Calculated properties

## amorphous In-Ga-Zn oxide (In:Ga:Zn = 1:4:1), O atom (bonded to 3 Ga; 2.71 Å from the defect) at interstitial H (charge +1; as a hydroxyl; nearest metals Ga at 2.3 Å, In at 2.5 Å, In at 2.5 Å, Ga at 2.6 Å and Ga at 2.8 Å)
HSE06 on r²SCAN geometries results
remark: such values missed their lab check; a learned potential made the glass
nuclear quadrupole coupling constant C_Q of ¹⁷O: 6.37 MHz

## amorphous In-Ga-Zn oxide (In:Ga:Zn = 1:2:1), O atom (neighbours Zn at 1.94 Å (which has 4 O), Ga at 1.98 Å (5 O), Zn at 2.08 Å (4 O), Ga at 2.15 Å (5 O); 2.52 Å from the defect) at an O vacancy (charge +2; the missing O was bonded to 1 In and 2 Zn; nearest metals Zn at 2.0 Å, In at 2.0 Å, Zn at 2.1 Å, Ga at 3.5 Å and In at 3.7 Å)
HSE06 on r²SCAN geometries results
remark: such values missed their lab check; a learned potential made the glass; includes a lasting rearrangement of the glass
nuclear quadrupole coupling constant C_Q of ¹⁷O: 5.12 MHz
asymmetry parameter η of the electric field gradient tensor: 0.20

## amorphous In-Ga-Zn oxide (In:Ga:Zn = 4:1:1), O atom (bonded to 1 In, 1 Ga and 2 Zn; 3.78 Å from the defect) at interstitial H (charge -1; as H on metal; nearest metals Ga at 1.6 Å, Zn at 1.8 Å, In at 2.5 Å, Zn at 2.7 Å and Ga at 3.1 Å)
r2SCAN results
remark: such values missed their lab check; a learned potential made the glass; usually not the lowest form at this charge; includes a lasting rearrangement of the glass
nuclear quadrupole coupling constant C_Q of ¹⁷O: -3.21 MHz
asymmetry parameter η of the electric field gradient tensor: 0.76

## In-Ga-Zn oxide (amorphous, 1:3:6 metal atomic ratio), O atom (bonded to 1 In, 1 Ga and 1 Zn at 1.82 to 2.06 Å) (the highest in coupling of 3 such), quenched sample no. 7, free of defects
HSE06 on r²SCAN geometries results
remark: such values missed their lab check; a learned potential made the glass
nuclear quadrupole coupling constant C_Q of ¹⁷O: 5.84 MHz

## amorphous Ga-Zn-O with Ga:Zn = 1:1, O atom (bonded to 3 Ga; 2.67 Å from the defect) at an O vacancy holding two H (charge 0; as two H on metals; the missing O was bonded to 2 Ga and 1 Zn; nearest metals Ga at 1.8 Å, Ga at 2.1 Å, Zn at 2.1 Å, Ga at 3.5 Å and Zn at 3.7 Å)
LAK on r²SCAN geometries results
remark: such values missed their lab check; a learned potential made the glass
nuclear quadrupole coupling constant C_Q of ¹⁷O: 4.36 MHz

## In-Ga-Zn oxide (amorphous, 1:1:4 metal atomic ratio), O atom (bonded to 1 In, 1 Ga and 1 Zn; to 1 In, 1 Ga and 2 Zn without the defect; 1.84 Å from the defect) at interstitial H (charge +1; as a hydroxyl; nearest metals Zn at 2.4 Å, Ga at 2.4 Å, Zn at 2.6 Å, In at 2.7 Å and Ga at 3.3 Å)
r2SCAN results
remark: such values missed their lab check; a learned potential made the glass; includes a lasting rearrangement of the glass
nuclear quadrupole coupling constant C_Q of ¹⁷O: 2.46 MHz
asymmetry parameter η of the electric field gradient tensor: 0.65

## amorphous InGaZnO4 of low density (5.53 g/cm³), O atom (bonded to 2 In, 1 Ga and 1 Zn; 3.93 Å from the defect) at an O vacancy with one H 2.7 Å away (charge -1; as H on metal; the missing O was bonded to 2 In and 1 Zn; the metals nearest to the vacant site are Zn at 1.7 Å, In at 1.7 Å, In at 2.3 Å, Zn at 3.2 Å and In at 3.3 Å)
HSE06 on r²SCAN geometries results
remark: such values missed their lab check; a learned potential made the glass; metals trap two of the electrons, and in HSE06 such forms are almost never as stable as charge +1
nuclear quadrupole coupling constant C_Q of ¹⁷O: 1.48 MHz

## In-Ga-Zn oxide (amorphous, 5:1:3 metal atomic ratio), O atom (bonded to 2 In and 2 Zn; 3.22 Å from the defect) at an O vacancy holding one H (charge +1; as H on metal; the missing O was bonded to 1 In, 1 Ga and 1 Zn; nearest metals Ga at 1.7 Å, Zn at 1.8 Å, In at 2.3 Å, Zn at 3.4 Å and In at 3.5 Å)
HSE06 on r²SCAN geometries results
remark: such values missed their lab check; a learned potential made the glass
nuclear quadrupole coupling constant C_Q of ¹⁷O: 3.33 MHz

## In-Ga-Zn oxide (amorphous, 3:1:1 metal atomic ratio), O atom (bonded to 2 In and 1 Ga; to 3 In and 1 Ga without the defect; 3.23 Å from the defect) at interstitial H (charge -1; as a hydroxyl; nearest metals In at 2.4 Å, In at 2.7 Å, In at 2.7 Å, In at 3.0 Å and Ga at 3.2 Å)
HSE06 on r²SCAN geometries results
remark: such values missed their lab check; a learned potential made the glass; the structure isn't a minimum in HSE06; it may ionize in a larger cell; metals trap two of the electrons, and in HSE06 such forms are almost never as stable as charge +1
nuclear quadrupole coupling constant C_Q of ¹⁷O: 6.15 MHz

## amorphous In-Ga-Zn oxide (In:Ga:Zn = 10:1:1), O atom (bonded to 3 In and 1 Zn; 2.67 Å from the defect) at an O vacancy (charge 0; the missing O was bonded to 2 In, 1 Ga and 1 Zn; nearest metals In at 1.4 Å, Ga at 1.7 Å, In at 2.5 Å, Zn at 2.6 Å and In at 3.5 Å)
HSE06 on r²SCAN geometries results
remark: such values missed their lab check; a learned potential made the glass
nuclear quadrupole coupling constant C_Q of ¹⁷O: -2.53 MHz

## In-Ga-Zn oxide (amorphous, 2:3:1 metal atomic ratio), O atom (bonded to 1 In, 1 Ga and 1 Zn; 3.43 Å from the defect) at an O vacancy (charge 0; the missing O was bonded to 1 In and 2 Ga; nearest metals In at 1.3 Å, Ga at 1.8 Å, Ga at 2.4 Å, In at 3.3 Å and Zn at 3.5 Å)
LAK on r²SCAN geometries results
remark: such values missed their lab check; a learned potential made the glass
nuclear quadrupole coupling constant C_Q of ¹⁷O: 4.19 MHz

## In-Ga-Zn oxide (amorphous, 3:2:1 metal atomic ratio), O atom (bonded to 2 Ga and 1 Zn; 3.84 Å from the defect) at interstitial H (charge +1; as a hydroxyl; nearest metals Ga at 2.4 Å, Zn at 2.5 Å, Ga at 2.8 Å, Zn at 2.9 Å and Ga at 3.1 Å)
r2SCAN results
remark: such values missed their lab check; a learned potential made the glass
nuclear quadrupole coupling constant C_Q of ¹⁷O: 5.33 MHz
asymmetry parameter η of the electric field gradient tensor: 0.38

## amorphous In-Zn oxide (In:Zn = 1:2), O atom (bonded to 4 In; 3.30 Å from the defect) at an O vacancy (charge 0; the missing O was bonded to 1 In and 3 Zn; nearest metals Zn at 1.6 Å, In at 1.6 Å, Zn at 2.2 Å, Zn at 2.8 Å and In at 3.3 Å)
LAK on r²SCAN geometries results
remark: such values missed their lab check; a learned potential made the glass; it may ionize in a larger cell
nuclear quadrupole coupling constant C_Q of ¹⁷O: -1.43 MHz

## amorphous Ga-Zn-O with Ga:Zn = 1:5, O atom (of a hydroxyl; neighbours Zn at 2.06 Å (which has 4 O), Zn at 2.14 Å (5 O), Ga at 2.15 Å (5 O); H at 0.970 Å; 0.97 Å from the defect) at interstitial H (charge +1; as a hydroxyl; nearest metals Zn at 2.5 Å, Zn at 2.5 Å, Ga at 2.7 Å, Zn at 2.9 Å and Zn at 3.3 Å)
r2SCAN results
remark: such values missed their lab check; a learned potential made the glass
nuclear quadrupole coupling constant C_Q of ¹⁷O: -6.55 MHz
asymmetry parameter η of the electric field gradient tensor: 0.35

## amorphous In-Ga oxide (In:Ga = 1:5), O atom (bonded to 1 In and 2 Ga; 3.28 Å from the defect) at an O vacancy with two H 4.2 and 7.2 Å away (charge +2; as one H on metal and a hydroxyl; the missing O was bonded to 3 Ga; the metals nearest to the vacant site are Ga at 1.9 Å, Ga at 2.2 Å, Ga at 2.3 Å, Ga at 3.0 Å and Ga at 3.0 Å)
HSE06 on r²SCAN geometries results
remark: such values missed their lab check; a learned potential made the glass
nuclear quadrupole coupling constant C_Q of ¹⁷O: 5.42 MHz

## In-Ga-Zn oxide (amorphous, 2:1:3 metal atomic ratio), O atom (bonded to 4 Zn; 2.97 Å from the defect) at interstitial H (charge -1; as H on metal; nearest metals Zn at 1.7 Å, Zn at 1.7 Å, Zn at 2.5 Å, Zn at 2.7 Å and In at 3.0 Å)
LAK on r²SCAN geometries results
remark: such values missed their lab check; a learned potential made the glass; usually not the lowest form at this charge; includes a lasting rearrangement of the glass
nuclear quadrupole coupling constant C_Q of ¹⁷O: -2.67 MHz